Simulation summary

[transition-state theory on HSE06-D3(BJ)//r²SCAN+rVV10] amorphous HfO2 with 6.7 OH per nm², methoxo(methyl)bis(methylcyclopentadienyl)hafnium adsorbed on a full inhibitor layer of ethanol (bound by EtOH + OH* → C2H5O* + H2O; 5.9 per nm²), 1.19 nm² cell, gas at 10 Pa (remark: not checked against measurements; one patch of a glass that a learned potential made; with estimated vibrations): log10 of the equilibrium site occupancy (fraction of sites) by the intact molecule at 250 °C, neglecting reactions = -7.0
[r²SCAN+rVV10] TiN(111), with a full layer of O in the places of the next N, and H on one O in three, carrying the product of O-H* + CoCp(CO)2 → O-Co(CO)2* + CpH, H2 adsorbed, simulation cell cross-section 0.93 nm² (remark: not checked against measurements; includes a rearrangement of the surface; the precursor's own reaction is doubtful): molecular adsorption energy (negative if bound) = -0.18 eV